Calculated properties

1. amorphous In-Ga-Zn oxide (In:Ga:Zn = 2:1:3), In atom (bonded to 6 O at 2.09 to 2.36 Å), defect-free, quenched sample 1: LAK on r2SCAN geometries (remark: such values missed their lab check, which had only other elements; a learned potential made the glass; the sign means little, as η is near 1) ¹¹⁵In NMR quadrupolar coupling parameter C_Q -176 MHz
2. amorphous multicomponent oxide with In, Ga and Zn cations in a mole ratio of 3:1:2, In atom (bonded to 5 O; 3.83 Å from the defect) at an O vacancy (charge +2; the missing O was bonded to 3 In and 1 Zn; nearest metals In at 2.4 Å, In at 2.5 Å, In at 2.6 Å, Zn at 2.8 Å and In at 3.5 Å): LAK on r2SCAN geometries (remark: such values missed their lab check, which had only other elements; a learned potential made the glass) ¹¹⁵In NMR quadrupolar coupling parameter C_Q -354 MHz
3. amorphous InGaZnO4 of low density (5.53 g/cm³), In atom (bonded to 6 O at 2.15 to 2.32 Å), defect-free, quenched sample 4: DFT (r2SCAN) (remark: such values missed their lab check, which had only other elements; a learned potential made the glass) ¹¹⁵In NMR quadrupolar coupling parameter C_Q 120 MHz, ηQ 0.31
4. amorphous multicomponent oxide with In, Ga and Zn cations in a mole ratio of 2:2:1, In atom (bonded to 5 O at 2.02 to 2.20 Å), defect-free, quenched sample 6: LAK on r2SCAN geometries (remark: such values missed their lab check, which had only other elements; a learned potential made the glass) ¹¹⁵In NMR quadrupolar coupling parameter C_Q 126 MHz
5. amorphous ternary oxide containing indium and zinc in a mole ratio of 1 to 1, In atom (bonded to 6 O at 2.10 to 2.26 Å), defect-free, quenched sample 4: DFT (r2SCAN) (remark: such values missed their lab check, which had only other elements; a learned potential made the glass) ¹¹⁵In NMR quadrupolar coupling parameter C_Q 137 MHz, ηQ 0.49
6. amorphous In-Ga-Zn oxide (In:Ga:Zn = 5:1:6), In atom (bonded to 6 O; 3.72 Å from the defect) at an O vacancy holding one H (charge -1; as H on metal; the missing O was bonded to 4 In; nearest metals In at 1.7 Å, In at 2.2 Å, In at 2.3 Å, In at 2.6 Å and In at 3.7 Å): DFT (r2SCAN) (remark: such values missed their lab check, which had only other elements; a learned potential made the glass; it may ionize in a larger cell; metals trap two of the electrons, and in HSE06 such forms are almost never as stable as charge +1; the sign means little, as η is near 1) ¹¹⁵In NMR quadrupolar coupling parameter C_Q -181 MHz, ηQ 0.99
7. amorphous multicomponent oxide with In, Ga and Zn cations in a mole ratio of 4:1:1, In atom (bonded to 5 O at 2.05 to 2.23 Å), defect-free, quenched sample 3: LAK on r2SCAN geometries (remark: such values missed their lab check, which had only other elements; a learned potential made the glass; the sign means little, as η is near 1) ¹¹⁵In NMR quadrupolar coupling parameter C_Q 205 MHz
8. amorphous multicomponent oxide with In, Ga and Zn cations in a mole ratio of 5:1:3, In atom (with a share of the trapped electrons; neighbours O at 2.10, 2.21, 2.27, 2.30 and 2.36 Å; nearest metal In at 2.75 Å; 2.64 Å from the defect) at interstitial H (charge -1; as a hydroxyl; nearest metals Zn at 2.6 Å, In at 2.6 Å, Zn at 3.0 Å, In at 3.0 Å and In at 3.2 Å): HSE06 on r2SCAN geometries (remark: such values missed their lab check, which had only other elements; a learned potential made the glass; it may ionize in a larger cell; metals trap two of the electrons, and in HSE06 such forms are almost never as stable as charge +1; includes a lasting rearrangement of the glass) ¹¹⁵In NMR quadrupolar coupling parameter C_Q -274 MHz, ηQ 0.61